| crystal | space group | theory | remark | hole effective mass (harmonic mean over directions) [m_e] |
|---|---|---|---|---|
| Si5C4Ge | I-4 | r²SCAN+rVV10 | doubtful | 0.622 |